First-principles data

Crystal  Symmetry  Theory  D(E) averaged from about 0.4 eV below to about 0.4 eV above EF [states/eV per atom]  Mixing enthalpy with respect to I-4m2 MgLaAgSi2 and I-4m2 MgLaAgGe2 [meV per atom]
Mg2La2Ag2SiGe3  C2  r2SCAN+SOC  0.404  0.849